Calculated properties

Task: estimate the r²SCAN+rVV10 on rev-vdW-DF2 geometries result for an ordered monolayer of the alcohol C12H26O (R-OH → RO* + H*, R = dodecyl, H* on a surface anion) on adsorbate-free β-phase Ga2O3(010) (4.37 molecules per nm², 3 per cell) (remark: this kind of calculation missed its lab check; such changes were mostly too negative).
Answer: change in work function on coating (the step in the vacuum level, with no band bending) -1.79 eV

Q: What does r²SCAN+rVV10 on r²SCAN geometries give for interstitially incorporated Ti in amorphous AlN (mean over cells' lowest sites) (remark: not checked against measurements; a learned potential made the glass)?
A: The transition level above valence band (+4/+2) is 0.73 eV.

Q: What does HSE06 (partly with r²SCAN force constants) + T-matrix and Boltzmann transport give for the point defect Sr_In in GaInZnO4 in R3m (ordered model, charge -1, no free-carrier scattering, 1e20 defects/cm³) (remark: the same calculation in r2SCAN missed its lab check on dopants that give free carriers; the defect's scattering is probably a little low; the real, disordered material conducts heat much less well)?
A: The mean phonon-defect scattering rate (0.5 THz) is 0.0061 ns⁻¹, the mean phonon-defect scattering rate (1 THz) is 0.086 ns⁻¹, the mean phonon-defect scattering rate (1.5 THz) is 0.41 ns⁻¹, the mean phonon-defect scattering rate (2 THz) is 19 ns⁻¹, the mean phonon-defect scattering rate (3 THz) is 28 ns⁻¹ and the mean phonon-defect scattering rate (4 THz) is 10 ns⁻¹.

Q: What does optB88-vdW on rev-vdW-DF2 geometries give for an ordered monolayer of the amine C18H39N (R-NH2 → RNH2*, R = octadecyl) on bare Ti(0001) (5.39 molecules per nm², 2 per cell) (remark: not checked against measurements; r2SCAN+rVV10's magnetism here may be an artefact; without spin, though the layer may be magnetic)?
A: The reaction energy per molecule (from the uncoated surface and the gas, negative if favourable) is -3.09 eV.

Q: What does r²SCAN on r²SCAN+rVV10 geometries give for the reaction W-O + H2 → W-H + H-O of one molecule with one W-O bond in a-WO3 (at one 1.83 Å bond picked as typical, with the attacked W bonded to 6 O, and the leaving O to 2 W at an angle of 112° to the bond) (remark: not checked against measurements; a learned potential made the glass; its cells are open ones, with large voids; the search is unsure in glasses with a metal)?
A: The energy of the molecule beside the bond before it reacts (relative to the free gas and the empty glass) is -0.02 eV.

Task: estimate the binary-encounter-Bethe (BEB) theory on G0W0 levels//ωB97X-D3(BJ) result for gaseous WCl4 (name: tungsten tetrachloride) (remark: not checked against measurements).
Answer: total electron-impact ionization cross section at 10 eV 0.249 Å², total electron-impact ionization cross section at 12 eV 0.570 Å², total electron-impact ionization cross section at 15 eV 2.73 Å², total electron-impact ionization cross section at 20 eV 7.47 Å², total electron-impact ionization cross section at 30 eV 13.4 Å² and total electron-impact ionization cross section at 50 eV 17.9 Å²

Task: estimate the G0W0@ωB97X-D3(BJ)//ωB97X-D3(BJ) result for gaseous MgCl(OMe) (name: chloro(methoxo)magnesium) (remark: not checked against measurements).
Answer: binding energy of occupied level 8 (counted from the highest, with levels of like energy grouped) 29.8 eV

Q: What does r²SCAN+rVV10 give for a C atom (in C2H8AlN2; bonded to 3 H and C) of the adsorbed product of the step N-AlEt2* + N2H4 → N-AlEt(NHNH2)* + C2H6 (earlier: AlEt3 monomer binds at N-H and loses Et as C2H6) on AlN(10-10) surface with every topmost Al capped by one NH2 and every topmost N by one H (coverage 1.08 per nm²) (remark: the product may have lower forms)?
A: The bond length C-H is 1.09 Å, the bond length C-C is 1.54 Å and the height above the adsorbate-free surface's top heavy atom is 2.7 Å.

Task: estimate the ωB97M-V/SMD//B3LYP-D4 result for the third transition state in the aqueous cleavage of the Si-Si bond of SiH(SiH3)2-SiH3 (a cluster model of silicon) by F⁻ (3 further explicit waters, etchant at 1 mol/L, associative path; at this point: Si-O forms and H transfer).
Answer: intrinsic atomic orbital charge on the central Si 0.72 e, intrinsic atomic orbital charge on the leaving Si -0.06 e and Si-O Wiberg bond order (forming bond) 0.26

Task: estimate the r²SCAN+rVV10//rev-vdW-DF2 result for the reaction of adsorbed H2 with adsorbed F to give adsorbed HF and adsorbed H on Rh(111) pre-covered with 11.9 F atoms per nm² (1.01 nm² cell) (remark: not checked against measurements; an adsorbed state may be short-lived; the slab's lower magnetic state isn't used).
Answer: reaction energy (each species adsorbed separately) -1.63 eV

Task: estimate the r²SCAN+rVV10 result for the reaction O-H* + O-Al(acac)2* → (O)2Al(acac)* + Hacac (later ligand exchange; following O-H* + Al(acac)3 → O-Al(acac)2* + Hacac; the grafted Al is bonded to one O and two OH of the surface) on hydroxylated α-Al2O3(0001), with 15.3 bridging OH per nm² (1.37 nm² cell).
Answer: zero-point correction to the activation barrier -0.03 eV and zero-point correction to the reaction energy (to the separated products) -0.02 eV

Task: estimate the B3LYP-D4/C-PCM result for the second intermediate in the aqueous cleavage of the Si-O bond of SiF3-OZr(OH)3 (a cluster model of a silicate of Zr) by H3PO4 (3 further explicit waters, etchant at 1 mol/L, associative path; at this point: adduct).
Answer: Si-O distance (bond to the leaving group) 1.799 Å

Task: estimate the r²SCAN+rVV10 result for the etch step HCl(g) → Cl (on 2 Zr) + H (on 1 O), with the surface's O-Zr formed (HCl splitting its H-Cl bond, starting over Zr and O) on bare (001) surface of monoclinic ZrO2 (1.07 nm² cell) (remark: the surface is metastable, as it has a lower form).
Answer: highest occupied level of the slab (before the step, relative to vacuum) -7.34 eV, lowest unoccupied level of the slab (before the step, relative to vacuum) -3.37 eV and change in the cell's outward dipole (with the products adsorbed, from the surface before the step) -0.11 e Å

Q: What does PBEsol (partly with r²SCAN force constants) + T-matrix and Boltzmann transport give for the point defect Cr_Mg in MgO in Fm-3m (neutral, 4 unpaired electrons, 1e20 defects/cm³) (remark: the same calculation in r2SCAN missed its lab check; leaves out scattering by the defect's spin or reorientation; sensitive to a small gap between the defect's levels)?
A: The mean phonon-defect scattering rate (2 THz) is 0.97 ns⁻¹, the mean phonon-defect scattering rate (3 THz) is 5.2 ns⁻¹, the mean phonon-defect scattering rate (4 THz) is 19 ns⁻¹, the mean phonon-defect scattering rate (6 THz) is 150 ns⁻¹, the mean phonon-defect scattering rate (8 THz) is 64 ns⁻¹ and the mean phonon-defect scattering rate (12 THz) is 77 ns⁻¹.

Q: What does rev-vdW-DF2 give for SiH(CH3)3(ads) → Si(CH3)3(ads) + H(ads) on acetylacetonate-covered Mo(110) (2.3 ligands/nm²) (1.75 nm² cell, acac: acetylacetonate) (remark: this method missed its lab check on clean surfaces' barriers; the layer has a lower arrangement that the search missed)?
A: The activation barrier from the adsorbed reactant is 0.55 eV and the energy of the transition state relative to the gas-phase reactant is 0.11 eV.

Q: What does rev-vdW-DF2//r²SCAN+rVV10 give for the ligand transfer F* + Si(CH3)3(NMe2) → NMe2* + SiF(CH3)3, which hands NMe2 to a top Si atom (originally bonded to 3 O and 1 F) on a-SiO2 surface, F surface density 4.1 nm⁻² (1.45 nm² cell) (remark: not checked against measurements; one patch of a glass that a learned potential made; the surface is metastable, as it has a lower form)?
A: The adsorption energy before reaction (negative if bound) is -0.45 eV, the reaction energy (from the separated reactants to the separated products) is -0.36 eV, the reaction energy (from the separated reactants to the adsorbed products, before desorption) is -0.43 eV and the desorption energy of the gaseous product is 0.07 eV.

Q: What does r²SCAN with a full core hole give for an O atom (neighbours In at 2.11 Å (which has 5 O), In at 2.20 Å (5 O), In at 2.21 Å (5 O), In at 2.30 Å (4 O); 2.7 Å from the defect) at an O vacancy (charge 0; the missing O was bonded to 4 In; nearest metals In at 1.5 Å, In at 1.9 Å, In at 2.4 Å, In at 2.6 Å and In at 3.7 Å) in amorphous In-Ga-Zn oxide (In:Ga:Zn = 10:1:1) (1 eV broadening, energy scale calibrated to ZnO's measured peak) (remark: such values missed their lab check; a learned potential made the glass; includes a lasting rearrangement of the glass)?
A: The onset of the O K-edge absorption (where the cross-section reaches 0.25 Mb) is 531.38 eV, the centroid of the O K-edge absorption (over 528 to 548 eV) is 538.08 eV, the peak energy of the O K-edge absorption (1st of 2 peaks) is 533.1 eV and the peak energy of the O K-edge absorption (2nd of 2 peaks) is 536.5 eV.

Task: estimate the RPBE//rev-vdW-DF2 result for the CHCHCHCC + O → CCHCHCC + OH reaction with all species adsorbed on Ir(100) (remark: a lower minimum lies just before the saddle).
Answer: activation barrier from the separately adsorbed reactants 0.60 eV

Q: What does r2SCAN give for the recoil ejection of Cu from the surface of initially clean Cu(100) surface with Cl at a coverage of 7.9 × 10¹⁴ cm⁻² (kick along the outward normal to the Cu atom, which has 8 Cu-Cu and 2 Cu-Cl bonds to the surface and lies 1.66 Å below the highest atom, 1.01 nm² cell at 0 K) (remark: this method missed its lab check on differences between elements' cohesive energies)?
A: The frozen-atom removal energy (to take neutral Cu far away with every atom frozen) is 4.24 eV.

Task: estimate the binary-encounter-Bethe (BEB) theory on G0W0 levels//ωB97X-D3(BJ) result for gaseous YCl2 (name: yttrium dichloride) (remark: not checked against measurements).
Answer: total electron-impact ionization cross section at 8 eV 0.331 Å², total electron-impact ionization cross section at 10 eV 0.838 Å², total electron-impact ionization cross section at 12 eV 1.36 Å², total electron-impact ionization cross section at 15 eV 3.57 Å², total electron-impact ionization cross section at 20 eV 6.54 Å² and total electron-impact ionization cross section at 30 eV 9.85 Å²

Q: What does r²SCAN+rVV10 give for 4H-SiC(000-1), with one H on each top C atom, after replacing 1.0 H per nm² by F (0.98 nm² cell) (remark: from a provisional projection; on the hexagonally stacked one of this polytype's two terraces)?
A: The mean ICOHP of the intact back bonds to Si before the modification (surface C bonded to 1 F of the added atoms) is -7.27 eV and the mean ICOHP of the intact back bonds to Si after the modification (surface C bonded to 1 F of the added atoms) is -7.16 eV.

Q: What does r2SCAN give for a Si dangling bond (backed by two Si and one Ge, a model of the Pb1 centre) near the interface of SiO2 layer on Si0.5Ge0.5(001) strained to match silicon in-plane (1.0 Å into the Si0.5Ge0.5 from interface 1, total charge 0, reaction: Si• + HF → Si-F + H) (remark: one path at one site in one model; the released atom ends up bonded, not free; not checked against measurements)?
A: The energy of the initial state relative to the neutral dangling bond alone and HF in the gas is -0.25 eV and the energy of the final state relative to the neutral dangling bond alone and HF in the gas is -0.07 eV.

Q: What does r²SCAN with semicore states give for an O atom (bonded to 1 In and 2 Ga at 1.88 to 2.15 Å) in amorphous 3:1:1 indium-gallium-zinc oxide (defect-free, quenched sample 6) (remark: such values missed their lab check; a learned potential made the glass; the sign means little, as η is near 1)?
A: The quadrupole coupling C_Q of ¹⁷O is 4.74 MHz.

Task: estimate the r²SCAN on HSE06 geometries result for the point defect Ir_Sn in rutile SnO2 in P4_2/mnm (charge +2, spin 1/2, about D2h symmetry, nucleus: Ir with 6 O at 1.87 to 1.95 Å, part of the defect and with the most spin).
Answer: net spin on the atom (in its Voronoi cell) 0.522 electrons

Task: estimate the HSE06 on r²SCAN+rVV10 geometries result for holmium-doped HfO2, antipolar orthorhombic phase (Pbca), 18.8% of cation sites doped, 4.69% of oxygen sites vacant as compensation (stress-free, one quasi-random Hf26Ho6O61 cell) (remark: not checked against measurements; a more distorted form of the stress-free antipolar phase is lower; 4f levels left out).
Answer: calculated band gap (counting any defect levels) 5.57 eV

Q: What does r2SCAN give for an O atom (neighbours In at 2.10 Å (which has 5 O), In at 2.14 Å (5 O), In at 2.18 Å (5 O); 2.86 Å from the defect) at an O vacancy (charge +2; the missing O was bonded to 4 In; nearest metals In at 2.2 Å, In at 2.4 Å, In at 2.7 Å, In at 2.7 Å and In at 3.3 Å) in non-crystalline In-Ga oxide of metal composition In:Ga = 3:1 (remark: such values missed their lab check; a learned potential made the glass; includes a lasting rearrangement of the glass)?
A: The quadrupole coupling C_Q of ¹⁷O is 5.14 MHz and the field-gradient asymmetry η is 0.39.

Q: What does optB88-vdW//rev-vdW-DF2 give for the reaction SiCl3OC(CH3)(CHC(CH3)(O))* → SiCl2OC(CH3)(CHC(CH3)(O))* + Cl* on Sc/Si-terminated ScSi(010) (axes c < a < b) (remark: the same calculation in rev-vdW-DF2 missed its lab check; a lower, chelated state may have been missed; it probably has a faster way to split)?
A: The activation barrier from the adsorbed reactant is 0.06 eV.

Q: What does r²SCAN ΔSCF give for an O atom (neighbours Ga at 1.88 Å (which has 4 O), Zn at 1.98 Å (4 O), Zn at 2.15 Å (5 O), In at 2.23 Å (6 O)) in amorphous 2:1:1 indium-gallium-zinc oxide (defect-free, quenched sample 8) (remark: not checked against measurements; a learned potential made the glass)?
A: The core-level O 1s binding-energy shift (relative to its element's mean in the defect-free film) is -0.27 eV.

Q: What does PBEsol give for Ni lattice sites left vacant at random in AlNi3 in Pm-3m (12.0 per 100 lattice sites, or 16% of the Ni sites, begun with parallel moments) (remark: a cell changed shape, which a film might not allow)?
A: The density is 6.94 g/cm³ and the volume change from the perfect crystal with as many sites (uncertain by 0.5 points or more) is -3.7 %.

Q: What does r²SCAN+rVV10 give for the reaction O-H* + TaCl5 → O-TaCl4* + HCl (first ligand exchange) on hexagonal La2O3(0001) hydroxylated to 10.0 OH/nm² (1.20 nm² cell) (remark: other bonds change too; the saddle covers only a later part of the step; the saddle may be that of another motion)?
A: The zero-point correction to the activation barrier (from the adsorbed state) is -0.09 eV.

Q: What does G0W0@r²SCAN + r²SCAN relaxation energies give for interstitial P in MgAl2O4 spinel in Fd-3m (remark: a lower state may be missing; the guest may have taken a host atom's site; an unsure finite-size correction; the host's gap may be too narrow; not converged with the cell's size; not checked against measurements)?
A: The transition level above valence band (+5/+3) is 3.46 eV.

Task: estimate the r²SCAN molecular dynamics result for one impact of a neutral 25 eV Ar atom on Si(111), with one H on each top Si atom, after 5.2 exchanges per nm² of H for Cl (incident along the normal, aimed at a point 0.1 Å from the highest Si atom, on a line that passes 0.10 Å from H 1.5 Å above the top and 0.10 Å from Si at the top, slab at 0 K, depths below the host's highest atom, negative above it) (remark: one trajectory, not a mean).
Answer: kinetic energy of the slab (at 35.1 fs) 7.45 eV, kinetic energy of the slab (at 46.5 fs) 11.10 eV, kinetic energy of the slab (at 110 fs) 4.81 eV, kinetic energy of the slab (at 193.6 fs) 2.99 eV, kinetic energy of the slab (at 268.4 fs) 2.40 eV and kinetic energy of the slab (at 308 fs) 1.92 eV